PBEsol+D3(BJ) predicts that AlIn4As3Sb2 (space group Cm, No. 8) has an enthalpy of mixing ΔH_mix from the Cm end members In5As3Sb2 and Al5As3Sb2 of 3.621 meV atom⁻¹.

LAK predicts that Al3In2As3Sb2 (space group Cm) (remark: doubtful: it includes the strain energy of another functional's geometry) has an enthalpy of mixing ΔH_mix from the Cm end members In5As3Sb2 and Al5As3Sb2 of 12.35 meV atom⁻¹.